Computed values

OH-terminated α-cristobalite SiO$_2$(101) with 4.9 single Si-OH groups per nm², band of the Si-O stretch of OH bonded to Ru and Si (one mode per cell) at the reacting site after the step O-H* + Ru(EtCp)(dmpd) → O-Ru(dmpd)* + EtCpH (dmpd = 2,4-dimethylpentadienyl), 1.6 nm² cell / DFT-PBEsol (remark: not checked against measurements; the product may have lower forms; rough, from few k-points) / IR band intensity per simulation cell (sum over both field directions parallel to the surface) 130 km/mol